First-principles data

rigid-ion Morse (force field) run on SnTi2Sr3O9 (space group P4/mmm, no. 123), +2.4% strain applied along the [100] axis finished: atomic volume = 13 Å³/atom